[r2SCAN meta-GGA] HgAl4O7 in No. 15: mean atomic volume = 12 A^3/atom
[r2SCAN meta-GGA] Y2AgGaO5 in No. 187: ΔH_f = -2.8 eV atom⁻¹
[the study of adsorption in HSE06+D4 (starting from r²SCAN's structures)] ZnGa2SiP4 (102) in No. 121, slab: large: H adsorption energy (HSE06+D4) = -0.16 eV
[r2SCAN meta-GGA] Rb2GeBr4 in No. 84: mean atomic volume = 42 A^3/atom